PuSe2Cl4 (P-1) by r2SCAN+rVV10 → D(EF) 0.81 per eV per atom
Co3Ge2Si (P1) by r2SCAN meta-GGA → D(EF) 0.20 per eV per atom
Pd2La3Si2N3 (#139) by r2SCAN meta-GGA → D(EF) 0.39 per eV per atom
intermetallic Zr2Rh3Cu4 (#12) by r2SCAN meta-GGA → D(EF) 0.56 per eV per atom
intermetallic ScHf3Ni2 (#26) by r2SCAN meta-GGA → D(EF) 0.50 per eV per atom
intermetallic Sr2PtAu3 (#25) by r2SCAN meta-GGA → D(EF) 0.33 per eV per atom
Sc2Ca2Sb2P (#139) by r2SCAN+rVV10 → D(EF) 0.60 per eV per atom
intermetallic ZrAu6In (#25) by r2SCAN meta-GGA → D(EF) 0.40 per eV per atom
Ce2CmO6 (#164) by r2SCAN meta-GGA → D(EF) 0.19 per eV per atom
intermetallic V5Mo (#164) by r2SCAN meta-GGA → D(EF) 1.12 per eV per atom
lanthanum gold nitride La4Au2N (#64) by r2SCAN meta-GGA → D(EF) 0.69 per eV per atom
intermetallic MgPd15Cu4 (#123) by r2SCAN meta-GGA → D(EF) 1.06 per eV per atom
intermetallic Hf2Ni3Cu4 (#12) by r2SCAN meta-GGA → D(EF) 0.36 per eV per atom
intermetallic MgPd2Zn2Ga2 (#166) by r2SCAN meta-GGA → D(EF) 0.22 per eV per atom
lanthanum gold germanide LaAu2Ge2 (#129) by r2SCAN meta-GGA → D(EF) 0.31 per eV per atom
Sr2Pd3Zn6 (P-62m) by r2SCAN meta-GGA → D(EF) 0.39 per eV per atom